First-principles data

r2SCAN+U gives CuFeAu2O4 in P2/m (remark: the magnetic order is undecided) a magnetic moment of 0.00 μB/atom. r²SCAN gives orthorhombic ZnGeN2 in Pna21 a largest eigenvalue of κ_lat (r2SCAN, phonon BTE, T = 300 K) of 66.16 W/m-K and an increase in κ_L from natural abundance to isotopically pure at 300 K in r2SCAN of 7.9 %. r2SCAN+rVV10 gives Si2BAs in I-42d a mass density of 3.65 g/cm³, an E_hull (compound itself excluded from the hull) of 8 meV atom⁻¹ and an E_coh per atom of 4.85 eV per atom. r2SCAN+rVV10 predicts that orthorhombic Bi₃Ba₄LiO₁₁ in Amm2 has a volume per atom of 16.7 Å³ per atom. r²SCAN predicts that wurtzite-derived Zn₂PN₃ has a r2SCAN-BTE κ_l ∥ a at 300 K of 29.54 W/m-K, a κ_L along b at 300 K (r2SCAN, phonon BTE) of 26.75 W/m-K, a κ_ph ∥ c (300 K, BTE, r2SCAN) of 33.59 W/m-K, a Λ_50 at 300 K (phonon BTE, r2SCAN) of 327.9 nm, a mean κ_lat at 300 K with no phonon–isotope scattering (r2SCAN phonon BTE) of 31.36 W/m-K and a four-phonon scattering rate of heat-carrying phonons normalized to their total rate at 300 K (Boltzmann equation, r2SCAN functional) of 6.0 %. r²SCAN gives rhombohedral InYO₃ in R3̄ a formation energy of -2.81 eV per atom. Meep, on r2SCAN with the gap of HSE06 gives Fe2TeO6 in P42/mnm a polarization contrast ratio of the wire grid at a wavelength of 248 nm of 29.1 dB and a WGP transmittance T at λ = 248 nm of 45 %. r²SCAN gives FeAl3Si2 in Pbcn a ħω_p (r²SCAN) of 2.73 eV, a r2SCAN square-wire resistivity ρ (w = 8 nm, T = 300 K) of 53.8 μΩ·cm, an electron-phonon resistivity at 77 K in the Ziman approximation of 7.20 μΩ·cm, a Drude relaxation time at 300 K (r2SCAN) of 8.8 fs, a r2SCAN phonon-limited TCR at 300 K of 0.403 % per K and a resistivity anisotropy ρ_max/ρ_min (r2SCAN) of 2.89.